DFT results

Crystal & Space group & System & Theory & Result \\
\hline
CaGe & - & thin (001)-oriented layer, about 8 Å thick, with Gd for the outermost Ca & LDA & workfunction 3.40 eV \\
ordered TiSi0.5Ge0.5 & Pmmm & indium substituting for silicon, 1 in 8 & PBE & ΔE_sub 1.13 eV \\
ordered Sn0.5Si0.5C & P3m1 & neutral vacancy on the tin sublattice (site 2 of 2), 32-atom cell & PBEsol & average outward relaxation of the first-neighbor shell around the defect 0.061 Å; displacement d_max of the most displaced host atom 0.077 Å \\
ordered W0.5Mo0.5S0.5Te1.5 & P3m1 & neutral antisite sulfur on the tungsten sublattice, 24-atom cell, from the pure elements & rVV10 & energy of formation 3.46 eV \\